{"compound": "BiSbO4", "space_group": "I41/amd", "method": "HSE06 hybrid DFT", "remark": "doubtful", "CBM effective mass [m0]": 1.11}
{"compound": "CaInI3", "space_group": "No. 160", "method": "TASK", "CBM effective mass [m0]": 0.86}
{"compound": "K2Ga2As3", "space_group": "No. 14", "system": "+2.25% uniaxial strain along [100]", "method": "AM05", "CBM effective mass [m0]": 0.16}
{"compound": "zincblende cadmium(II) sulfide", "space_group": "No. 216", "system": "+2% uniaxial strain along [110]", "experimental value": "unstrained CdS (wurtzite, P63mc): electron mass = 0.21 m_e (300 K)", "method": "DFT-LDA", "CBM effective mass [m0]": 0.10}
{"compound": "Y2Si2O7", "space_group": "P21/m", "system": "+1% biaxial strain in the (001) plane", "method": "r2SCAN meta-GGA", "CBM effective mass [m0]": 0.49}
{"compound": "InGa6N7", "space_group": "No. 160", "method": "DFT (PBEsol)", "CBM effective mass [m0]": 0.13}
{"compound": "half-Heusler TiNiGe", "space_group": "F-43m", "system": "+0.8% uniaxial strain along [111]", "method": "SCAN", "CBM effective mass [m0]": 0.86}
{"compound": "cubic pyrochlore calcium pyrotantalate", "system": "-2% biaxial strain in the (001) plane", "method": "r2SCAN meta-GGA", "CBM effective mass [m0]": 0.68}